Computed values

orthorhombic ordered LaCuAl0.5In0.5Ga2 [Pmm2], under biaxial strain of -0.75% in the (100) plane by r2SCAN => density of states N(E) averaged over approximately E_F ± 0.2 eV 0.268 states/eV per atom, E(ε) − E(0) 1.260 meV/atom, mean in-plane stress (negative in compression) -1.362 GPa
hexagonal CrSb2Zr6 [P-62m], -1% axial strain in the [1-100] direction by MVS => density of states N(E) averaged over approximately E_F ± 0.2 eV 0.846 states/eV per atom
trigonal CuIn2Ni2 [P-3m1], under biaxial strain of +1.5% in the (0001) plane by MGGAC => density of states N(E) averaged over approximately E_F ± 0.2 eV 0.554 states/eV per atom
B2Al3NP4 [R3m] by PBEsol => density of states N(E) averaged over approximately E_F ± 0.2 eV 0.086 states/eV per atom
cubic Be5Fe [F-43m], -3% axial strain in the [001] direction by r2SCAN => density of states N(E) averaged over approximately E_F ± 0.2 eV 0.423 states/eV per atom, spin polarization near E_F -71.64 %, highest spin magnetic moment among all atomic sites 1.844 μ_B, E(ε) − E(0) 5.044 meV/atom, uniaxial tensile stress (negative in compression) -8.366 GPa
cubic Ba2CoO6U [Fm-3m] by HSE06 (remark: doubtful) => density of states N(E) averaged over approximately E_F ± 0.2 eV 0.469 states/eV per atom, spin polarization near E_F -100 %
hexagonal Ag3Ga2Sr [P6/mmm] by MS2 => density of states N(E) averaged over approximately E_F ± 0.2 eV 0.477 states/eV per atom
monoclinic Ag2AuGa6Pd [P2] by SCAN => density of states N(E) averaged over approximately E_F ± 0.2 eV 0.310 states/eV per atom
Ni3C [P6322], +2.25% biaxial strain in the (10-10) plane, other dimensions held by PBEsol => density of states N(E) averaged over approximately E_F ± 0.2 eV 0.665 states/eV per atom, E(ε) − E(0) 14.49 meV/atom, mean in-plane stress (negative in compression) 10.32 GPa
monoclinic GeRh5 [C2/m], under biaxial strain of -1.5% in the (001) plane by PBEsol => density of states N(E) averaged over approximately E_F ± 0.2 eV 1.147 states/eV per atom, E(ε) − E(0) 10.44 meV/atom, mean in-plane stress (negative in compression) -8.229 GPa
Co2Al3 [P-3m1], +1% biaxial strain in the (11-20) plane by WC => density of states N(E) averaged over approximately E_F ± 0.2 eV 0.796 states/eV per atom
monoclinic FeSi2 [C2/m] by LDA => density of states N(E) averaged over approximately E_F ± 0.2 eV 0.439 states/eV per atom, total energy with respect to the Cmce structure 84.24 meV/atom
tetragonal CoGePtSi [P4mm], at the lattice parameters of PtTiGeSi by PBEsol (remark: doubtful) => density of states N(E) averaged over approximately E_F ± 0.2 eV 0.706 states/eV per atom
TaNi4Al5 [P4/mmm] by LAK => density of states N(E) averaged over approximately E_F ± 0.2 eV 0.389 states/eV per atom
MnFe5GeGa [Amm2] by PBEsol => density of states N(E) averaged over approximately E_F ± 0.2 eV 0.854 states/eV per atom, spin polarization near E_F 13.22 %, highest spin magnetic moment among all atomic sites 2.155 μ_B
orthorhombic Ru2TaTi [Pmma] by r2SCAN => density of states N(E) averaged over approximately E_F ± 0.2 eV 0.570 states/eV per atom
trigonal CMo3N3Nb [P3m1], under biaxial strain of +2.4% in the (0001) plane, other dimensions fixed by r2SCAN => density of states N(E) averaged over approximately E_F ± 0.2 eV 0.342 states/eV per atom, mean in-plane stress (negative in compression) 16.69 GPa
hexagonal Al4C2SeSn [P-6m2] by r2SCAN => density of states N(E) averaged over approximately E_F ± 0.2 eV 0.121 states/eV per atom
MoPtSe2Te2 [P-3m1], on the lattice of HfPtSe2Te2 by rev-vdW-DF2 (remark: doubtful: the average over energy may be far from the value at the Fermi level itself, and can even change the other way) => density of states N(E) averaged over approximately E_F ± 0.2 eV 0.566 states/eV per atom
orthorhombic InPt4 [Imma] by HSE03 (remark: doubtful) => density of states N(E) averaged over approximately E_F ± 0.2 eV 0.471 states/eV per atom
orthorhombic ordered Sr0.5Ca1.5IrAgN [Fmmm] by vdW-DF2 => density of states N(E) averaged over approximately E_F ± 0.2 eV 0.418 states/eV per atom
monoclinic AuSb [P2_1/m] by r2SCAN => density of states N(E) averaged over approximately E_F ± 0.2 eV 0.403 states/eV per atom, mean Fermi velocity ⟨v_F⟩ 10.98 10⁵ m/s
Fe3Ge2 [R-3m], spins up-up-down by PBEsol+SOC (remark: doubtful) => density of states N(E) averaged over approximately E_F ± 0.2 eV 1.472 states/eV per atom, highest spin magnetic moment among all atomic sites 1.343 μ_B, largest orbital moment magnitude on any atom 0.074 μ_B, relative energy ΔE (FM start = 0) 188.5 meV per Fe atom
ZrV2N [Cmmm] by LDA => density of states N(E) averaged over approximately E_F ± 0.2 eV 1.060 states/eV per atom, mean Fermi velocity ⟨v_F⟩ 2.113 10⁵ m/s